Computed values

Compound  Symmetry  System  Theory  Remark  Isotropic ²⁷Al hyperfine coupling a [MHz]  Axial ²⁷Al hyperfine coupling b (A∥ = a + 2b) [MHz]
alpha-Al2O3  R-3c  F on O's site next to Mg on Al's site, charge -1, spin 1/2, about C1 symmetry, nucleus: Al with 5 O at 1.83 to 2.04 Å, with the most spin  DD-PBE0 on HSE06 geometries  this charge is never the stable one; the isotropic part lacks core polarization  816  29.1
wurtzite AlN  -  complex formed by oxygen replacing nitrogen and carbon replacing nitrogen, charge +1, spin 1/2, about C1 symmetry, nucleus: Al with 3 N at 1.88 to 1.90 Å and 1 C at 1.95 Å, 1.95 Å from the atom with the most spin  PBEsol on HSE06 geometries  the isotropic part lacks core polarization  -19.5  1.27